Computed values

1. Mn6CoHgO12 (space group R-3): PBE+U cell volume per atom 10.5 Å³/atom
2. Hf3NbO8 (space group P-4m2): PBE (remark: doubtful: the average over energy may be far from the value at the Fermi level itself, and can even change the other way) density of states within about 0.4 eV of the Fermi energy 0.262 states/eV per atom
3. Ni5Cd4Ga (space group P4/m), on the lattice of Ni5Zn4Ga: LDA calculated Eg 0.00 eV
4. TiW (space group P4/mmm): PBE density of states within about 0.2 eV of the Fermi energy 1.170 states/eV per atom, mean Fermi velocity ⟨vF⟩ 3.939 10⁵ m/s, spin polarisation of the electronic states near the Fermi level 0.63 %, maximum local spin moment 0.276 μB
5. BaCaTi2O6 (space group P4/mmm), +1.5% biaxial strain in the (001) plane, other dimensions held: PBEsol electron effective mass 0.56 m_e
6. Mo2Se3Te (space group P3m1), +1.5% biaxial strain in the (0001) plane, other dimensions held: LDA (VWN) directional harmonic mean hole mass ⟨1/mh*⟩⁻¹ 1.031 m_e
7. Al3GaSe6 (space group R3): LDA (remark: doubtful: the gap is so narrow that the bands may be inverted) electron effective mass 0.05 m_e
8. gallium mononitride, +0.75% biaxial strain in the (0001) plane: HSE06@PBE calculated direct gap Eg,dir 3.128 eV; vs experiment: unstrained GaN (wurtzite, P63mc): band gap = 3.39 eV (298 K)